Simulation summary

When SnPtSSe3 [Pm] is calculated with LAK (remark: doubtful: it includes the strain energy of another functional's geometry), the ΔE_f is -0.39 eV atom⁻¹. We ran rev-vdW-DF2 on BaSrAu2Sn [Imm2] (Imm2 order with 47% unlike pairs) (remark: doubtful: it includes the strain energy of another functional's geometry) and found that its energy difference ΔE with respect to the Imm2 arrangement having 100% dissimilar-atom pairs is -3.414 meV/atom. When Mn3PO7 [R3m] is calculated with r²SCAN, the magnetic moment is 1.09 Bohr magnetons per atom. We ran HSE06@PBE on an ultrathin sheet of Sb₂SeS₂ (biaxially strained in plane by +1.5%) and found that its E_vac − E_CBM is 4.14 eV. We ran PBEsol on Mg2ZrTaN4 [P2/m] and found that its average DOS within approximately ±0.4 eV of the Fermi level is 0.203 states/eV per atom. When bismuth titanate (Bi₄Ti₃O₁₂) [I4/mmm, No. 139] (at a pressure of 2.5 GPa) is calculated with r²SCAN0 (remark: doubtful: the result may have an error that comes from the set-up or the analysis), the median optical excitation energy is 8.543 eV. When SrZnGe₂O₆ [R3̄, No. 148] is calculated with r²SCAN, the electron band mass is 0.38 m₀. We ran r²SCAN+rVV10 on PbWS₂Se₂ [C2/m, No. 12] and found that its atomic volume is 24.3 Å³ per atom.